Computed values

diamond cubic Si (No. 227), complex of a substitutional selenium impurity and a substitutional selenium impurity, charge 0, atom: Se with 3 Si at 2.41 to 2.42 Å, part of the defect by r²SCAN ΔSCF (remark: such values missed their lab check, which had only other elements; one k-point can split like atoms by about 0.3 eV) -> Se 3d initial-state CLS vs. Se_Si (q = 0) -0.65 eV